Simulation summary

Q: What does r²SCAN+rVV10 give for Cl2Cs2F4Os (Fmmm, no. 69)?
A: The volume is 22.2 Å³ per atom.

Q: What does r2SCAN meta-GGA give for In5Te (Cmmm)?
A: The 5p orbital population per Te atom (occupied states) is 4.1 and the Te 5p-band center vs. EF (occupied states) is -3.04 eV.

Q: What does r²SCAN+U give for CoHfF6 (cobalt hafnium fluoride) (R-3, no. 148)?
A: The C11 is 37.9 GPa, the C12 is -21.0 GPa, the C13 is 12.1 GPa, the C33 is 60.3 GPa, the C44 is 33.9 GPa and the C14 is -17.2 GPa.

Task: estimate the r²SCAN+U result for B2CaMoO6 (C2/c, no. 15).
Answer: B–O nearest-neighbor distance 1.36 Å, Mo–O nearest-neighbor distance 2.00 Å and Ca–O nearest-neighbor distance 2.33 Å

Task: estimate the r2SCAN meta-GGA result for intermetallic YTaFe (P4/nmm, no. 129).
Answer: volume 20.2 Å³ per atom

Q: What does r2SCAN meta-GGA give for Zr3Ni2Rh2As4 (zirconium nickel rhodium arsenide) (Pm, no. 6)?
A: The 4d orbital population per Zr atom (occupied states) is 3.1, the Zr 4d-band center vs. EF (occupied states) is -2.76 eV, the 3d orbital population per Ni atom (occupied states) is 8.9, the Ni 3d-band center vs. EF (occupied states) is -2.16 eV, the 4d orbital population per Rh atom (occupied states) is 8.3 and the Rh 4d-band center vs. EF (occupied states) is -2.76 eV.

Q: What does r²SCAN+rVV10 shifted to the HSE06 gap give for BrH2RbS (Pmma, no. 51)?
A: The threshold energy for direct absorption of 1 per micrometer is 5.46 eV, the computed onset energy in excess of the band gap Eg is 0.12 eV, the threshold energy for direct absorption of 10 per micrometer is 6.27 eV, the absorption coefficient at 589 nm from direct transitions is 0.00 per μm and the ideal solar conversion efficiency of a 0.5 micron thick PV cell without phonon-assisted absorption is 0.0 %.

Q: What does r²SCAN shifted to the HSE06 gap give for NaLi3V4O12 (sodium lithium vanadium oxide) (C2, no. 5)?
A: The refractive index n for 589 nm light polarised at 9° to the c axis is 1.94, the b-axis refractive index at 589 nm is 2.06 and the refractive index at 589 nm nearly parallel to a* is 2.08.

Task: estimate the HSE06 hybrid DFT result for Ca2CrNbO6 (calcium chromium niobium oxide) (Fm-3m, no. 225).
Answer: computed VBM–CBM gap 3.09 eV

Task: estimate the r²SCAN+rVV10 result for Cl2Te2Th (C2/m, no. 12).
Answer: formation enthalpy -1.71 eV/atom

Task: estimate the r2SCAN meta-GGA result for Nb3Bi (Pm-3n).
Answer: reflectance at 450 nm 54 %, reflectance at 550 nm 59 %, reflectance at 633 nm 57 % and reflectance at 650 nm 57 %

Task: estimate the r²SCAN+rVV10 result for PbTiO3 (P21/m).
Answer: C46 -3.0 GPa

Q: What does r²SCAN+U give for SrCoO2Br (Cmcm)?
A: The effective hole mass along the crystallographic c axis is 3.1 mₑ and the hole effective mass along the a axis is 3.9 mₑ.

Task: estimate the r2SCAN meta-GGA result for intermetallic AgGa2Al3 (C2/m, no. 12).
Answer: interband ε2 at 0.5 eV 184, interband ε2 at 0.75 eV 105, interband ε2 at 1 eV 71, interband ε2 at 1.25 eV 49, interband ε2 at 1.5 eV 40 and interband ε2 at 2 eV 30

Q: What does r²SCAN+rVV10 give for C12H16F4O4 (P-1, no. 2)?
A: The electron effective mass along a direction 15° from [111] is 2.1 mₑ and the electron effective mass along a direction 14° from [1−11] is 5.1 mₑ.

Q: What does r2SCAN meta-GGA give for Cd2Os2O7 (cadmium osmium oxide) (Fd-3m, no. 227)?
A: The Bader partial charge averaged over Cd sites is 1.35 e, the Bader partial charge averaged over Os sites is 2.42 e and the Bader partial charge averaged over O sites is -1.08 e.